Computed values

r2SCAN0 gives CaAu$_{2}$SiS$_{4}$ [No. 23] a calculated E$_{gap}$ of 2.93 eV. DFT-HSE06 predicts that Ti2TaMo3 [P3m1] has a calculated E$_{gap}$ of 0.00 eV. DFT (LDA) predicts that a neutral vacant Sn site in SnSi$_{5}$CGe$_{5}$ [No. 25] (48-atom simulation cell) has a density of states within about 0.4 eV of the Fermi energy of 0.128 states/eV per atom. OFR2 gives Mn substituting for Nb in L12 NbRu3 [Pm-3m] (1 in 8) (remark: doubtful) a total spin magnetic moment of the cell of 1.535 Bohr magnetons. DFT-r2SCAN gives a Te atom occupying a Bi lattice site in rhombohedral double perovskite Ba$_{2}$BiTaO$_{6}$ (1 out of 4) a ΔE$_{sub}$ of 2.23 eV. TM gives MgTiNi [P4/nmm] (remark: doubtful: it includes the strain energy of another functional's geometry) a ΔH$_{f}$ of -0.21 eV per atom. DFT-r2SCAN gives the (010) surface plane of Ti$_{3}$Ru [No. 71] (6.7 Å thick film) a mean nearest-neighbour distance of 2.563 Å, a film thickness (nucleus to nucleus) of 4.583 Å and a closest atom–atom distance of 2.529 Å. DFT-HSE06 gives Hf$_{3}$ZrBi$_{2}$P$_{2}$ [No. 156] a density of states within about 0.2 eV of the Fermi energy of 0.214 states/eV per atom. DFT-HSE06 gives the (11-20) surface of SnGe4S4Te [R3m] (7.8 Å film) a calculated E$_{gap}$ of 1.28 eV. DFT-HSE06 predicts that the (101) surface plane of scheelite-type scandium orthovanadate [No. 88] (4.4 Å thick film) has an IP of 8.36 eV. DFT-r2SCAN predicts that a neutral native B interstitial in Nb$_{5}$B$_{2}$As [No. 69] (relative to the pure elements, supercell of 32 atoms) has a formation energy of 2.40 eV. DFT-PBEsol gives Co$_{2}$Cu$_{2}$Al [No. 139] an elastic stiffness c13 of 172.1 GPa, an elastic stiffness c33 of 204.6 GPa, an elastic stiffness c44 of 144.9 GPa, a largest on-site spin moment of 0.633 Bohr magnetons, a MAE (positive for easy axis) of -0.077 meV/atom and a MAE density (easy axis if positive) of -1.101 MJ/m³. r2SCAN+SOC predicts that a neutral Au vacancy (9-fold site) in Ca3Au4Ge2 [C2/m] (36-atom cell, from the pure elements) (remark: doubtful: it includes the strain energy of another functional's geometry) has a formation energy of 1.52 eV. rVV10 gives a two-dimensional (2D) nanosheet of gallium monotelluride (GaTe) [No. 166] (2-layer slab) a conduction band minimum below the vacuum level of 4.38 eV. r2SCAN+D3(BJ)-ATM gives HfTi$_{3}$Ir$_{2}$Al$_{16}$ [No. 107] a cell volume per atom of 16.0 Å³/atom. MACE-MPA-0 (machine-learned potential) gives KBa$_{2}$BiO$_{5}$ [No. 71] a cell volume per atom of 19.9 Å³/atom. PBEsol+DMFT gives ruthenium triiodide (RuI$_{3}$) [No. 162] a long-time d-shell moment in the paramagnet (maximum over sites) of 0.596 Bohr magnetons and a maximum equal-time d-shell moment of 1.470 Bohr magnetons. DFT-r2SCAN predicts that Co23B6 [Fm-3m] has a ΔH$_{f}$ of -0.11 eV per atom. DFT-PBEsol gives the (010) surface plane of Ga$_{2}$AsSb [No. 31] (16.7 Å thick film) a γ$_{surf}$ of 0.55 J m⁻². DFT-PBEsol gives MgMnAu$_{2}$ [No. 225] (remark: without LO-TO splitting) a highest Γ-point phonon frequency of 258 cm^-1. DFT-HSE06 gives a sheet of CdSnSCl2 [Cmcm] (1 layer) an IP of 6.68 eV. HSEsol gives the (001) surface plane of Ca$_{2}$MgO$_{3}$ [No. 71] (9.8 Å thick film) a calculated E$_{gap}$ of 3.22 eV. LAK gives PdIn2 [I4/mcm] a ΔH$_{f}$ of -0.38 eV per atom. DFT-HSE06 predicts that Ca substituting for Sr in Sr2Pd3 [C2/c] (1 in 12) has a ΔE$_{sub}$ of -0.05 eV.